Calculated properties

Task: estimate the G0W0@r²SCAN, with spin-orbit coupling where it matters, at 300 K result for ZnNb4Se8 (space group F-43m) (start: r²SCAN, carriers: electrons).
Answer: DOS mass of electrons m_de from G0W0 quasiparticle bands 3.40 mₑ

Q: What does G0W0@r²SCAN, with spin-orbit coupling where it matters, at 300 K give for calcium orthovanadate (Ca3V2O8) (space group C2/m)?
A: The DOS mass of electrons m_de from G0W0 quasiparticle bands is 3.19 mₑ.